Calculated properties

- Mg5TeSe4 (Immm, No. 71): vdW-DF-cx elastic Debye temperature θD 359.2 K
- CCl3F3Ge (C2/m, No. 12): HSE06+D3 (remark: doubtful) electron band mass 2.33 m₀
- Ta3Zr2Fe2 (C2/m, No. 12), (001) biaxial strain, ε = -1.2%: PBEsol DOS within ~0.2 eV of EF 0.846 states/eV per atom, strain energy Es 2.940 meV per atom, mean in-plane stress σ∥ (positive = tensile) -2.480 GPa
- MnAg9Au2 (P4/mmm, No. 123), in the unit cell of MnPd9Au2: PBEsol mean nearest-neighbour (NN) spacing 2.739 Å, average Ag-site bond length (12 nearest neighbors) 2.759 Å
- CaC4O4 (I41/amd): TM (remark: doubtful) hole effective mass mh* harmonically averaged over directions 3.132 m₀
- RhIn2 (Pnma): HSE06 calculated E_gap 0.00 eV
- Ti5Rh (C2/m, No. 12): r²SCAN ρ_calc 5.839 g/cm³, mean nearest-neighbour (NN) spacing 2.678 Å, unit cell dimension a 10.08 Å, b-axis lattice constant 3.074 Å, unit-cell edge length c 6.670 Å, β (conventional cell) 109.7 degrees
- Sc2AsSb (Imma, No. 74): rMS-RPBEl (remark: doubtful: it includes the strain energy of another functional's geometry) energy relative to the ordered P4/mmm structure -24.25 meV per atom